Calculated properties

According to DFT-r2SCAN, a (110) slab of tetragonal Ru₃Ir₅ in I4̄m2, No. 119 has a specific surface energy of 3.18 J m⁻².
According to DFT-r2SCAN, monoclinic Fe₅Ni₆Si in C2/m, No. 12 has an elongation of the Wulff polyhedron of 1.005, a flatness of the Wulff polyhedron of 1.04, a mean specific surface energy of the Wulff polyhedron of 2.20 J m⁻², an E_f of a 5 nm nanoparticle of 0.030 eV per atom and a Wulff crystal sphericity of 0.93.
According to r2SCAN+rVV10, a (022̄1) slab of rhombohedral PN₅S₃F₂ in R3m, No. 160 has a specific surface energy of 0.14 J m⁻².
At the DFT-r2SCAN level, orthorhombic YZr₂Sn in Cmcm, No. 63 shows a volume of 25.7 Å^3/atom.